dangling bond on twofold Hf-coordinated O with H added near the interface between amorphous HfO$_{2}$ and a WS$_{2}$ monolayer, within non-crystalline HfO$_{2}$, 1.2 Å from interface no. 2 / HISS (remark: one site in one model; shallow levels aren't counted; a lower structure may be missing) / stable charge state across the band gap of monolayer WS$_{2}$: 0.00 e